## Al3BC3 in Pnma
diffusion Monte Carlo on cohesion (with LDA's fixed nodes, against r2SCAN) results
DMC correction to the cohesive energy: -0.04 eV/atom

## BaCoInO4 in Pna21
r2SCAN+U results
formation energy per atom: -1.9 eV/atom

## Mg3VO4 in Cmm2
DFT-r2SCAN results
maximum local magnetic moment: 2.08 μB
saturation magnetic polarisation J_s: 0.00 T
ferromagnetic stabilization energy relative to the lowest competing magnetic order: -381 meV per magnetic atom

## ReO2 in Pbcn
r2SCAN+rVV10 results
maximum local magnetic moment: 0.35 μB
saturation magnetic polarisation J_s: 0.00 T
ferromagnetic stabilization energy relative to the lowest competing magnetic order: -29 meV per magnetic atom

## GeSeS in P21/c
r2SCAN+rVV10 results
density ρ: 3.61 g/cm³
decomposition energy ΔE_d (compound minus competing phases): 15 meV/atom
crystal binding energy relative to isolated atoms: 3.62 eV/atom
experiment: GeSeS (α): density 4 g/cm³

## YTi4N6 in Cmcm
r2SCAN+DMFT at 600 K with a fixed double counting, paramagnetic results
DMFT gap in the paramagnetic phase: 0.0 eV
m*/m_DFT from DMFT: 1.11
Sommerfeld constant per formula unit calculated within DMFT: 4.3 mJ/(mol K²)
largest single-axis instantaneous local moment from dynamical mean-field theory: 1.35 μB
largest long-lived local moment of the paramagnet along a single axis from dynamical mean-field theory: 0.05 μB

## SrMg4 in Fm-3m, nonmagnetic calculation
DFT-r2SCAN results
density ρ: 2.17 g/cm³
crystal binding energy relative to isolated atoms: 1.78 eV/atom
DOS(E_F): 0.502 per eV per atom

## CrP2N5 in P-1
r2SCAN+rVV10 results
density ρ: 2.98 g/cm³
decomposition energy ΔE_d (compound minus competing phases): 97 meV/atom
crystal binding energy relative to isolated atoms: 4.80 eV/atom

## VPdCuP2 in C2/m
r2SCAN+rVV10 results
volume per atom: 14 A^3/atom

## CaZnUO5 in C2/m
DFT-r2SCAN results
volume per atom: 15 A^3/atom

## Lu3RuS6 in R3
a learned potential, on a structure that the potential relaxed and DFT didn't results
volume of the MLFF-optimized structure without DFT optimization: 21.40 A^3/atom
energy of formation ΔE_f from a machine-learned interatomic potential at the geometry optimized with that potential rather than DFT: -1.730 eV/atom
MLIP energy above competing phases (MLIP-relaxed structure, no DFT relaxation): 207 meV/atom

## CdZn3Si4As8 in P1
DFT-HSE06 results
calculated band-gap energy: 1.7 eV

## Sr4O3 in Pm-3m
DFT-r2SCAN results
magnetization M: 0.0 μB per atom

## MgIrAs2Se6 in Pca21
r2SCAN+rVV10 results
density ρ: 6.51 g/cm³
decomposition energy ΔE_d (compound minus competing phases): 91 meV/atom
crystal binding energy relative to isolated atoms: 3.61 eV/atom

## MnFe3F12 in C2/c
r2SCAN+U results
bulk modulus B: 28 GPa

## chalcopyrite AGS in I-42d
r2SCANh results
magnetization M: 0.0 μB per atom

## alpha-sodium manganese(III) oxide in C2/m
r2SCAN+U results
bulk modulus B: 105 GPa

## cubic perovskite barium cobaltate, (221) surface plane
DFT-r2SCAN results
remark: perhaps lowered by a distortion
specific surface energy: 0.6 J m-2

## Cu3Be2O5 in P42/mmc
r2SCAN+U results
maximal altermagnetic spin-splitting energy: 0.97 eV
average AM spin splitting: 0.346 eV

## In2W3N6 in Cm
DFT-r2SCAN results
volume per atom: 12 A^3/atom

## HgCdTe2 in R3m
r2SCAN+rVV10 results
formation energy per atom: -0.3 eV/atom

## MgMn2Te3 in I-4m2
r2SCAN+rVV10 results
maximum local magnetic moment: 4.35 μB
saturation magnetic polarisation J_s: 0.00 T
ferromagnetic stabilization energy relative to the lowest competing magnetic order: -82 meV per magnetic atom

## iodine(III) fluoride (IF3) in Pnma
DFT-HSE06 results
calculated lowest direct bandgap: 3.65 eV

## Zn2OS in Pna21
r2SCAN+rVV10 results
formation energy per atom: -1.3 eV/atom